{"formula": "clean (001) face of HfO2 in the monoclinic phase", "case": "surface Hf atom (bonded to 6 O, and to F of the adsorbate; 1.2 Å below the adsorbate-free surface's top heavy atom) beside reacted MoF6 (split into F4Mo (on Hf and O) and 2 × F (on Hf)), adsorption density 0.95 nm⁻²", "xc": "HSE06 ΔSCF on r2SCAN+rVV10 geometries", "remark": "its lab check passed, but had no case like this; the surface is metastable, as it has a lower form; other products may be lower; less sure for a transition metal in a compound", "Hf 4f7/2 relative binding energy (substrate line set to zero) [eV]": 0.44}